Calculated properties

Calculations on NaTbS2 in R-3m with DFT-PBEsol yield a largest spin moment on one atom of 5.863 μB. With PBEsol0, we obtain for the point defect Si_i[0] in ordered Sn0.2Si0.8 in Imma (50 atoms/cell) a largest spin moment on one atom of 0.009 μB. With HSE12s, we obtain for the point defect Bi_Ti (3-fold site) in Ti2Mo2S7Te in P3m1 (1-in-8 replacement) a largest spin moment on one atom of 0.604 μB. With DFT (r2SCAN), we obtain for vanadium at the Mn position in CsCl-type MnPd (1-in-16 replacement) (remark: not the ground state) a largest spin moment on one atom of 4.270 μB. Calculations on the (10-10) surface of NiGaF6 in R-3 (film 4.2 angstroms in thickness) with DFT-PBEsol yield a largest spin moment on one atom of 1.965 μB. Calculations on SrAgCrTe3 in P21/m with TASK yield a largest spin moment on one atom of 3.756 μB. Calculations on the point defect Ti_Sc in Sc2C3N6 in R-3c (1-in-8 replacement) with r2SCAN+rVV10 (remark: doubtful: the run may have ended in a false, metastable or unconverged electronic or spin state) yield a largest spin moment on one atom of 0.714 μB. Calculations on the (001) surface of LiFeSn2O6 in C2/c (film 5.5 angstroms in thickness) with r2SCAN+rVV10 (remark: not the ground state; doubtful: the result may have an error that comes from the set-up or the analysis) yield a largest spin moment on one atom of 3.862 μB. With hybrid DFT (HSE06), we obtain for MnPdNi4 in F-43m a largest spin moment on one atom of 4.235 μB. Calculations on an ultrathin sheet of Ca2MnBr6 in C2/m (1 layer thick) with PBEsol+SOC yield a largest spin moment on one atom of 4.421 μB and a largest orbital moment on one atom, in size of 0.010 μB. With DFT-PBEsol, we obtain for the (100) surface of Tl2MnSiSe4 in I-42m (film 4.0 angstroms in thickness) (remark: not the ground state) a largest spin moment on one atom of 4.221 μB. Calculations on a slab model of the (010) surface of Ag3MnF7 (ca. 11 Å thick, in the ordered crystal's own setting) with DFT (r2SCAN) yield a largest spin moment on one atom of 2.595 μB.